Calculated properties

Calculations on silica (SiO2) (Pccn) ((100)-plane biaxial strain: +2%) with GGA-PBEsol yield a harmonic mean of the directional hole effective masses of 2.565 mₑ, an E_strained − E_unstrained of 6.435 meV atom⁻¹ and an average in-plane normal stress (+ tensile, − compressive) of 3.853 GPa.

With GGA-PBE, we obtain for cubic ReO3 (Pm-3m) (-1% uniaxial strain along [001]) (remark: without LO-TO splitting) a highest-frequency Γ mode without LO–TO splitting of 755 1/cm.

With GGA-PBEsol, we obtain for Hf2ZrSi3N8 (P1) ((010) in-plane biaxial strain of +2%, no out-of-plane cell relaxation) a harmonic mean of the directional hole effective masses of 1.423 mₑ, an E_strained − E_unstrained of 9.663 meV atom⁻¹ and an average in-plane normal stress (+ tensile, − compressive) of 6.665 GPa.

With r²SCAN, we obtain for vanadium nitride (VN) (P4/nmm) (under 8 GPa pressure) a density of states at the Fermi level of 0.741 states/eV per atom and a mean Fermi speed of 4.602 10⁵ m/s.

With GGA-PBEsol, we obtain for AuIn4 (Ccce) a DOS within ~0.2 eV of E_F of 0.380 states/eV per atom.

Calculations on Hf2Rh (I4/mcm) with r²SCAN yield a cell parameter a of 6.401 angstrom, a unit-cell edge length c of 5.663 angstrom, a ρ of 13.17 g/cc, an average nearest-neighbor distance of 2.762 angstrom, a shortest center-to-vertex distance in the Rh coordination polyhedron of 2.762 angstrom and a longest Rh–X distance (X = first-shell neighbor) of 2.831 angstrom.

With PW91, we obtain for cubic lead scandium tantalate (Fm-3m) a calculated smallest valence-to-conduction band gap at the same k-point of 2.585 eV.

With GGA-PBE, we obtain for Fe4CdB4Pb (Cmmm) (under 8 GPa pressure) a cell parameter a of 2.934 angstrom, a unit-cell parameter b of 12.68 angstrom, a unit-cell edge length c of 5.680 angstrom, a ρ of 9.211 g/cc, an average nearest-neighbor distance of 2.074 angstrom and a shortest center-to-vertex distance in the B coordination polyhedron of 1.722 angstrom.

Calculations on barium monogermanide (BaGe) (Cmcm) with PET-MAD-S 1.6 (machine-learned potential) yield a formation energy from the elements of -0.74 eV per atom.

With GGA-PBEsol, we obtain for Ca2AuAgSb4 (P-4m2) a calculated electronic band gap of 0.00 eV.

Calculations on K4BiAsCl12 (R-3m) with GGA-PBEsol yield a ρ of 2.874 g/cc, an average nearest-neighbor distance of 2.657 angstrom, a cell parameter a of 7.162 angstrom, a unit-cell edge length c of 33.78 angstrom and a mean As-site bond distance (CN = 6) of 2.300 angstrom.

With PBE+U, we obtain for Hf2ZrTiO8 (I-4) a calculated smallest valence-to-conduction band gap at the same k-point of 3.693 eV.

With r²SCAN, we obtain for TaW5N6 (Pm) ((001)-plane biaxial strain: -0.8%) a calculated electronic band gap of 0.00 eV.

With MS2, we obtain for Au5In (Pmm2) (remark: doubtful: it includes the strain energy of another functional's geometry) a formation energy from the elements of -0.04 eV per atom.

With LDA, we obtain for Mg10GeBi (C2) ((001)-plane biaxial strain: +2.4%) a DOS within ~0.4 eV of E_F of 0.418 states/eV per atom and an average in-plane normal stress (+ tensile, − compressive) of 1.487 GPa.

With PBE+D3(BJ), we obtain for Zr2S3Te (P3m1) (-1.5% biaxial strain in the (0001) plane) a cell parameter a of 3.540 angstrom, a unit-cell edge length c of 12.61 angstrom, a ρ of 4.929 g/cc, an average nearest-neighbor distance of 2.615 angstrom, a shortest center-to-vertex distance in the S coordination polyhedron of 2.508 angstrom and a longest S–X distance (X = first-shell neighbor) of 2.583 angstrom.